DFT results

a dielectric-dependent hybrid + SOC gives a β-In0.5Ga1.5O3/β-In0.25Ga1.75O3 heterostructure, coherently strained to (001)-oriented β-In0.5Ga1.5O3 a conduction band offset ΔEc (positive if lower in β-In0.5Ga1.5O3) of 0.0682 eV, a theoretical Eg(β-In0.5Ga1.5O3) of 4.40 eV and a theoretical Eg(β-In0.25Ga1.75O3) of 4.50 eV. r2SCAN+rVV10 gives R3m molybdenum disulfide (0001) on a P63/mmc YCuO2(11-20) substrate a work per unit area to separate the interface into two free surfaces of 0.497 J/m², a minimum interfacial distance of 2.93 Å and a dipole potential step across the interface of 0.598 eV.